DFT results

Within r²SCAN, Y4Ru2Cu (space group R-3m) is found to have an elastic modulus c<sub>11</sub> of 125 GPa, an elastic modulus c<sub>12</sub> of 64.1 GPa, an elastic modulus c<sub>13</sub> of 69.6 GPa, an elastic modulus c<sub>33</sub> of 112 GPa, an elastic modulus c<sub>44</sub> of 43.4 GPa and an elastic modulus c<sub>14</sub> of 14.3 GPa.
ZrNbTc2 (space group P4/mmm) was studied in r²SCAN, where its mean Zr Bader volume equals 13.3 Å^3, its mean Nb Bader volume equals 13.8 Å^3 and its mean Tc Bader volume equals 20.0 Å^3.
Within r²SCAN, AuZn<sub>6</sub>Ga<sub>2</sub> intermetallic (space group Immm) is found to have a formation enthalpy of 0.0 eV atom⁻¹.
C<sub>2</sub>H<sub>8</sub>Li<sub>2</sub>N<sub>8</sub>O<sub>8</sub> (space group C2/c) was studied in r2SCAN+rVV10, where its elastic modulus c<sub>11</sub> equals 82.9 GPa, its elastic modulus c<sub>12</sub> equals 32.8 GPa, its elastic modulus c<sub>13</sub> equals 28.6 GPa, its elastic modulus c<sub>22</sub> equals 91.7 GPa, its elastic modulus c<sub>23</sub> equals 14.2 GPa and its elastic modulus c<sub>33</sub> equals 41.3 GPa.
francium oxide (space group R-3m) was studied in r2SCAN+rVV10 shifted to the HSE06 gap, where its static refractive index n(0) equals 2.12, its optical permittivity ε<sub>opt</sub> equals 4.51, its index of refraction at 589 nm equals 2.32, its static electronic birefringence equals 0.011, its birefringence at 589 nm equals 0.030 and its photon energy at which the direct absorption coefficient reaches 1 μm⁻¹ equals 2.32 eV.
Na2UTiSe4 (space group P2/m) was studied in r²SCAN, where its formation enthalpy equals -1.5 eV atom⁻¹.
titanium niobate (space group Cm) was studied in GW (G0W0@r2SCAN), where its computed E<sub>g</sub> equals 2.8 eV.
Within r²SCAN, Y3Mg3PtGe2 (space group P-62m) is found to have an elastic modulus c<sub>11</sub> of 139 GPa, an elastic modulus c<sub>12</sub> of 36.7 GPa, an elastic modulus c<sub>13</sub> of 57.3 GPa, an elastic modulus c<sub>33</sub> of 136 GPa and an elastic modulus c<sub>44</sub> of 73.9 GPa.
pentasodium aluminate (space group Pmmn) was studied in r2SCAN+SOC, where its spin splitting of the valence band equals 0.00 meV, its valence-band spin-splitting coefficient α equals 0.00 eV Å, its conduction-band spin splitting equals 0.00 meV and its conduction band spin splitting parameter α<sub>c</sub> equals 0.00 eV Å.
MoSe4At (space group P-1) was studied in r2SCAN+rVV10, where its hull distance equals 27 meV atom⁻¹, its mass per unit volume equals 6.11 g/cc and its spin-orbit-corrected formation energy per atom equals -0.342 eV atom⁻¹.
TiFePtZn intermetallic (space group F-43m) was studied in r²SCAN, where its number of electrons in occupied 3d states per Zn atom equals 9.9 and its barycentre of the filled part of the Zn 3d band referenced to the Fermi energy equals -7.30 eV.
La<sub>2</sub>Mg<sub>3</sub>Ge<sub>6</sub> (lanthanum magnesium germanide) (space group Cmcm) was studied in r²SCAN, where its average partial charge on lanthanum by Bader partitioning equals 1.49 e, its average partial charge on magnesium by Bader partitioning equals 1.52 e and its average partial charge on germanium by Bader partitioning equals -1.26 e.